At the the study of adsorption in HSE06+D4 (starting from r2SCAN's structures) level, the (211) surface of Cu2CdO4 (I41/a) shows an adsorption energy of OH by HSE06+D4 of -0.68 eV.
At the the study of adsorption in HSE06+D4 (starting from r2SCAN's structures) level, the (1 0 1) paramontroseite vanadium dioxide surface shows an adsorption energy of OH by HSE06+D4 of 0.11 eV.
At the the study of adsorption in HSE06+D4 (starting from r2SCAN+rVV10's structures) level, the (1 0 1) tetragonal LaSnO surface (P4/nmm, no. 129) (slab: large) shows an adsorption energy of OH by HSE06+D4 of -0.75 eV.
At the the study of adsorption in HSE06+D4 (starting from r2SCAN's structures) level, the (0 1 0) orthorhombic Y2Ni2In surface (Cmmm, no. 65) shows an adsorption energy of OH by HSE06+D4 of -1.91 eV, an adsorption energy of Cl by HSE06+D4 of -2.75 eV and an adsorption energy of Cl less that of OH by HSE06+D4 of -0.84 eV.
At the the study of adsorption in HSE06+D4 (starting from r2SCAN's structures) level, the (0001) rhombohedral BaTa2V2O11 surface (R-3m, no. 166) shows an adsorption energy of OH by HSE06+D4 of 2.29 eV.
At the the study of adsorption in HSE06+D4 (starting from r2SCAN's structures) level, the (10-11) hexagonal titanium(II) sulfide surface (P-6m2, no. 187) shows an adsorption energy of OH by HSE06+D4 of -2.75 eV, an adsorption energy of Cl by HSE06+D4 of -3.21 eV and an adsorption energy of Cl less that of OH by HSE06+D4 of -0.46 eV.
According to the study of adsorption in HSE06+D4 (starting from r2SCAN's structures), the (110) surface of Pb2MoO5 (C2/m) has an adsorption energy of OH by HSE06+D4 of 1.99 eV.
At the the study of adsorption in HSE06+D4 (starting from r2SCAN's structures) level, the (1 5 1) orthorhombic TiGaSi surface (Cmcm, no. 63) shows an adsorption energy of OH by HSE06+D4 of -1.36 eV, an adsorption energy of Cl by HSE06+D4 of -1.93 eV and an adsorption energy of Cl less that of OH by HSE06+D4 of -0.58 eV.
According to the study of adsorption in HSE06+D4 (starting from r2SCAN's structures), the (0 0 1) tetragonal Ni5Pd3 surface (P4/mmm, no. 123) (remark: on one of two sides that nearly tie) has an adsorption energy of OH by HSE06+D4 of 0.59 eV, an adsorption energy of Cl by HSE06+D4 of -1.09 eV and an adsorption energy of Cl less that of OH by HSE06+D4 of -1.68 eV.